Simulation summary

Calculations on Y₂PdGa (P2₁/m, monoclinic) with HSE06 yield a density of states within about 0.4 eV of the Fermi level of 0.518 states/eV per atom.